{"compound": "rubidium lithium antimonide RbLi2Sb", "space_group": "Amm2, #38", "method": "SevenNet-0 (machine-learned potential)", "remark": "without LO-TO splitting", "highest optical phonon frequency at Γ [1/cm]": 451}